[vdW-DF3-opt2] Ba₂O₇V₂ (C2/m, no. 12), (1 1 0) slab, 6.2 Å thick (remark: doubtful: it includes the strain energy of another functional's geometry): surface energy = 0.58 J/m2
[GGA-PBEsol] KCNS (Pbcm), (010) surface, 16.4 Å film: computed smallest direct gap = 4.144 eV
[HISS+SOC] Ti3Cu3S8 (R-3m): volume = 17.7 Å³/atom
[HISS] Zn4SSe3 (P3m1), (11-20) surface, 9.8 Å film: ionization potential = 6.78 eV
[HSEsol] C₂Hf₄InSb (P-6m2, no. 187): density of states within about 0.2 eV of the Fermi level = 0.295 states/eV per atom
[PET-OMAD-S (machine-learned potential)] AlAu₆Pd₂ (C2/m, no. 12): formation energy = -0.24 eV/atom
[HSE06 hybrid DFT] LaOSn, (100)-oriented slab, film thickness ~10 Å, plane indexed on the ordered lattice: computed band gap = 0.00 eV
[r2SCAN meta-GGA] NbSe₆Te₂W₃ (Pm, no. 6), neutral point defect Liᵢ, 24-atom simulation cell (remark: doubtful: the cells may differ in a second way, such as a distortion that only some of them made, so their differences needn't come from the stated change): density of states within about 0.4 eV of the Fermi level = 0.199 states/eV per atom
[r²SCAN+D3(BJ)] KRhSe₂ (R3m, no. 160), (11-20) slab, 9.6 Å thick: ionization potential = 3.68 eV
[r²SCAN+rVV10+SOC] BrClZr, neutral point defect Br_Cl in a sheet, 36-atom simulation cell (remark: doubtful): electron affinity = 3.09 eV
[PET-OMAD-S (machine-learned potential)] chalcopyrite As₂SnZn, point defect Ag_Zn, site fraction 1/8: substitution energy = 1.14 eV
[r2SCAN meta-GGA] CoNiSb₂Zr₂ (I-42d, no. 122), (1 1 0) slab, 4.3 Å thick: surface energy = 1.54 J/m2
[r²SCAN+rVV10] MoPt₂ (Cmcm, no. 63), neutral point defect Vac_Mo, 36-atom supercell, Pt-rich conditions: formation energy = 1.99 eV
[SOGGA] rock salt AsIn: density of states within about 0.4 eV of the Fermi level = 0.553 states/eV per atom
[r2SCAN meta-GGA] Rh4Zn2SnSi (P4/mmm), Sb substituting for Sn, 1 in 4: lattice constant a = 4.122 Å, lattice constant c = 6.548 Å, mean distance from the doped site to its 14 nearest neighbours = 2.861 Å, change in volume per atom = 0.106 %
[GGA-PBEsol] AuHfIn (P-6m2, no. 187), point defect Ge_In, site fraction 1/12 (remark: doubtful): density of states within about 0.4 eV of the Fermi level = 0.454 states/eV per atom
[HSE06 hybrid DFT] BaClO₂Sb (Cmcm, no. 63), (1 0 0) slab, 11.6 Å thick: electron affinity = 2.78 eV
[r2SCAN meta-GGA] Sc5Ru4Rh (P4/mmm), (110) surface, 9.0 Å film: work function = 4.01 eV
[GGA-PBEsol] CaCu4Si3 (P4/mmm), neutral Si vacancy (5-fold site), 32-atom cell, from the pure elements: formation energy = 2.08 eV
[MACE-MPA-0 (machine-learned potential)] ZrAu3 (Pmmn): volume = 18.6 Å³/atom
[PET-OMat-S (machine-learned potential)] FeGaInSe₄ (I-4, no. 82): volume = 26.6 Å³/atom
[r²SCAN+SOC] Nb₅Ru₆Ta (Immm, no. 71), (0 1 0) slab, 10.3 Å thick: work function = 4.05 eV
[PET-OMat-S (machine-learned potential)] BaCa₂Sn (Cmcm, no. 63): bulk modulus = 21 GPa
[HSE06 hybrid DFT] Al₂As₄BIn (R3m, no. 160), (11-20) slab, 9.8 Å thick: electron affinity = 4.09 eV